We ran PBE on hexagonal MoRu₉ in P-6m2, No. 187 (-1.5% biaxial strain in the (0001) plane) and found that its density of states within about 0.2 eV of the Fermi level is 0.851 states/eV per atom.

When tetragonal NiIrCu in I4mm, No. 107 (at 3 GPa) is calculated with PBEsol, the density of states within about 0.2 eV of the Fermi level is 1.292 states/eV per atom and the mean Fermi velocity is 2.657 10⁵ m/s.

When trigonal TiHfS₃Se in P3m1, No. 156 is calculated with LDA (remark: doubtful), the density of states within about 0.2 eV of the Fermi level is 0.101 states/eV per atom.

When monoclinic Ag₂Ni₃Sn₂ in C2/m, No. 12 (-1.2% biaxial strain in the (001) plane) is calculated with PBEsol, the density of states within about 0.2 eV of the Fermi level is 0.599 states/eV per atom, the energy relative to the unstrained cell is 1.712 meV/atom and the mean in-plane stress, positive in tension is -1.229 GPa.

When hexagonal CoNi₄Cu₅ in P-6m2, No. 187 (+3% biaxial strain in the (0001) plane, other dimensions held) is calculated with AM05, the density of states within about 0.2 eV of the Fermi level is 1.007 states/eV per atom, the spin polarisation near the Fermi level is -28.18 % and the largest spin moment on one atom is 1.663 μB.

We ran PBEsol on tetragonal TiNiCuAl in P4mm, No. 99 (-1.2% biaxial strain in the (001) plane) and found that its density of states within about 0.2 eV of the Fermi level is 0.847 states/eV per atom, its mean Fermi velocity is 3.556 10⁵ m/s, its spin polarisation near the Fermi level is 6.04 %, its largest spin moment on one atom is 0.302 μB, its energy relative to the unstrained cell is 1.566 meV/atom and its mean in-plane stress, positive in tension is -1.255 GPa.

We ran vdW-DF-cx on germanium-II and found that its density of states within about 0.2 eV of the Fermi level is 0.403 states/eV per atom, its mean Fermi velocity is 13.25 10⁵ m/s and its energy relative to the P63/mmc structure is 168.8 meV/atom.

We ran PBEsol on monoclinic Ti₃Co₂Al₂ in C2/m, No. 12 (-0.75% biaxial strain in the (001) plane) and found that its density of states within about 0.2 eV of the Fermi level is 0.875 states/eV per atom, its energy relative to the unstrained cell is 0.893 meV/atom and its mean in-plane stress, positive in tension is -1.581 GPa.

We ran r2SCAN on monoclinic Ti₃Nb₂Ru₅ in P2/m, No. 10 (+0.8% uniaxial strain along [100]) and found that its density of states within about 0.2 eV of the Fermi level is 0.635 states/eV per atom, its energy relative to the unstrained cell is 0.712 meV/atom and its uniaxial stress, positive in tension is 2.096 GPa.

When CoMnAs2 in Pmn21 (at 16 GPa) is calculated with LDA, the density of states within about 0.2 eV of the Fermi level is 0.778 states/eV per atom, the spin polarisation near the Fermi level is -42.79 % and the largest spin moment on one atom is 0.803 μB.

When orthorhombic TiRu₃Al₆ in Amm2, No. 38 (at 20 GPa) is calculated with PBE, the density of states within about 0.2 eV of the Fermi level is 0.377 states/eV per atom.

We ran PBE+D3(BJ) on ZrCl3 in P63/mcm (-3.6% biaxial strain in the (10-10) plane) (remark: doubtful: the average over energy may be far from the value at the Fermi level itself, and can even change the other way) and found that its density of states within about 0.2 eV of the Fermi level is 0.358 states/eV per atom.

When TiMg in Pm-3m is calculated with PBE, the density of states within about 0.2 eV of the Fermi level is 0.876 states/eV per atom, the mean Fermi velocity is 2.018 10⁵ m/s, the shear modulus (Hill average) is 33.11 GPa, the Young's modulus (Hill average) is 86.08 GPa, the elastic constant C11 is 82.76 GPa and the elastic constant C12 is 66.26 GPa.

When tetragonal SrCaRu₂O₆ in I-42m, No. 121 is calculated with LDA, the density of states within about 0.2 eV of the Fermi level is 0.745 states/eV per atom, the spin polarisation near the Fermi level is -12.99 % and the largest spin moment on one atom is 0.806 μB.

When rock-salt hafnium carbide in Fm-3m, No. 225 (+1.5% uniaxial strain along [001]) is calculated with PBE+SOC, the density of states within about 0.2 eV of the Fermi level is 0.137 states/eV per atom, the energy relative to the unstrained cell is 3.871 meV/atom and the uniaxial stress, positive in tension is 6.524 GPa.

When PtSeTe in P3m1 is calculated with vdW-DF-C09, the density of states within about 0.2 eV of the Fermi level is 0.330 states/eV per atom and the mean Fermi velocity is 5.443 10⁵ m/s.